Simulation summary

With PBEsol, we obtain for MgNa₂H₄ (space group I4/mmm) a calculated smallest direct gap of 3.828 eV.